Calculated properties

SrCaSeS (#160) by the study of doping limits (r2SCAN+rVV10, against HSE06's band edges) → p-type doping limit above the valence-band top -0.47 eV, n-type doping limit below the conduction-band bottom -1.34 eV, higher doping limit -0.47 eV